Calculated properties

Within r2SCAN meta-GGA, the LaScTeO6 (10-10) surface in P-31c (top layer Sc (out of ScTe), then 2 O, 2 O, Te (out of ScTe) and 2 O) is found to have a filled surface states above valence top of 0.37 eV, an empty surface states below conduction bottom of 0.29 eV and a tensile surface stress averaged over directions of 0.4 N/m.

Within r2SCAN meta-GGA, the fluoro-tremolite Ca2Mg5Si8O22F2 (100) surface (top layer 2 O, then 5 O, 4 Si and 4 O) is found to have a filled surface states above valence top of 1.66 eV, an empty surface states below conduction bottom of 0.18 eV and a tensile surface stress averaged over directions of -0.4 N/m.

Within r2SCAN+U, the (011) facet of manganese selenite (MnSeO3) in P21/c (top layer O, then Mn and SeO2) is found to have a filled surface states above valence top of 0.26 eV, an empty surface states below conduction bottom of 0.35 eV and a tensile surface stress averaged over directions of 0.1 N/m.

The (130) surface of NaMg(SO4)F in C2/c (ending in 2 O over OF) was studied in r2SCAN meta-GGA, where its filled surface states above valence top equals 0.80 eV, its empty surface states below conduction bottom equals 0.48 eV and its tensile surface stress averaged over directions equals 0.5 N/m.

Within r2SCAN meta-GGA, the Ca2NI (10-12) surface in P63/mmc (top layer half a layer of Ca, then CaI) is found to have a filled surface states above valence top of 0.32 eV, an empty surface states below conduction bottom of 0.75 eV and a tensile surface stress averaged over directions of 0.9 N/m.

Within r2SCAN+rVV10, the SrGaAlTe4 (210) surface in P4/nbm (top layer Te, then Te, Te, SrGaAl and Te) is found to have a filled surface states above valence top of 0.78 eV and a tensile surface stress averaged over directions of 0.2 N/m.

The (0001) surface of Ce2N2Se in P-3m1 (ending in half a plane of Se over Ce) was studied in r2SCAN meta-GGA, where its filled surface states above valence top equals 0.25 eV and its tensile surface stress averaged over directions equals -0.2 N/m.

Within r2SCAN meta-GGA, the EuMoO4F (100) surface in P21/c (top layer O, then half a layer of O, Mo, O and O) is found to have a filled surface states above valence top of 0.51 eV and a tensile surface stress averaged over directions of 0.9 N/m.

Within r2SCAN meta-GGA, the La4O4Se3 (100) surface in Amm2 (top layer half a layer of LaOSe, then LaO) is found to have a filled surface states above valence top of 0.19 eV, an empty surface states below conduction bottom of 0.17 eV and a tensile surface stress averaged over directions of 0.1 N/m.

Within r2SCAN meta-GGA, the (011) facet of potassium dodecafluoro-closo-dodecaborate (K2B12F12) in C2/c (top layer F (out of B2F), then half a layer of F, F (out of 3 F), B, B, BF, F, 2 F (out of 3 F), half a layer of F, 2 B (out of B2F) and BF) is found to have a filled surface states above valence top of 0.67 eV and a tensile surface stress averaged over directions of 0.1 N/m.

The (110) facet of gallium monoxide (GaO) in P41212 (top layer O, then GaO) was studied in r2SCAN meta-GGA, where its filled surface states above valence top equals 0.21 eV, its empty surface states below conduction bottom equals 0.64 eV and its tensile surface stress averaged over directions equals 0.6 N/m.

Within r2SCAN meta-GGA, the Li2EuGeS4 (100) surface in I-42m (top layer 2 S, then Li2EuGe) is found to have a filled surface states above valence top of 0.15 eV and a tensile surface stress averaged over directions of 0.8 N/m.

The (201) surface of La5O2NS4 in C2/m (ending in S over O) was studied in r2SCAN meta-GGA, where its filled surface states above valence top equals 0.57 eV and its tensile surface stress averaged over directions equals -0.1 N/m.

Within r2SCAN+rVV10, the (101) facet of bismuth selenide (Bi2Se3) in P21/m (top layer Bi2Se3, then Bi2Se3) is found to have a filled surface states above valence top of 0.13 eV and a tensile surface stress averaged over directions of -0.1 N/m.

Within r2SCAN+rVV10, the (101) surface of BaCdSbF in P4/nmm (ending in Ba over CdF) is found to have a filled surface states above valence top of 0.14 eV and a tensile surface stress averaged over directions of 0.1 N/m.

The (100) surface of In2Sn3S7 in P21/m (ending in S over SnS) was studied in r2SCAN meta-GGA, where its filled surface states above valence top equals 0.12 eV and its tensile surface stress averaged over directions equals -0.2 N/m.

Within r2SCAN+rVV10, the SrSnS2 (100) surface in P21/c (top layer S, then Sn and S) is found to have a filled surface states above valence top of 0.27 eV and a tensile surface stress averaged over directions of 0.3 N/m.

Within r2SCAN+U, the double perovskite Ba2CoMoO6 (110) surface (top layer 2 O, then Ba2CoMoO2) is found to have a filled surface states above valence top of 0.25 eV and a tensile surface stress averaged over directions of 0.5 N/m.

Within r2SCAN meta-GGA, the (210) facet of rubidium tetrafluoroborate (RbBF4) in Pnma (top layer F, then F and RbBF2) is found to have a filled surface states above valence top of 0.29 eV and a tensile surface stress averaged over directions of 0.2 N/m.

The (010) facet of lanthanum dicyanamide (LaC6N9) in Cmcm (top layer N, then 2 C) was studied in r2SCAN meta-GGA, where its filled surface states above valence top equals 0.21 eV and its tensile surface stress averaged over directions equals 0.2 N/m.

Within r2SCAN+rVV10, the RhTe6Br3 (02-21) surface in R-3c (top layer 2 Te, then Te) is found to have a filled surface states above valence top of 0.46 eV and a tensile surface stress averaged over directions of 0.3 N/m.

Within r2SCAN meta-GGA, the (10-11) surface of Cs3(B12H12)Br in R-3m (ending in half a plane of Cs2Br over H) is found to have a filled surface states above valence top of 0.26 eV, an empty surface states below conduction bottom of 0.49 eV and a tensile surface stress averaged over directions of -0.1 N/m.

The (100) facet of zinc metasilicate (ZnSiO3) in Ibam (top layer half a layer of Zn, then 2 O) was studied in r2SCAN meta-GGA, where its filled surface states above valence top equals 0.43 eV, its empty surface states below conduction bottom equals 0.18 eV and its tensile surface stress averaged over directions equals 1.4 N/m.

Within r2SCAN meta-GGA, the SrRu2O6 (0001) surface in P63/mcm (top layer half a layer of Sr, then 3 O) is found to have a filled surface states above valence top of 0.16 eV and a tensile surface stress averaged over directions of -1.1 N/m.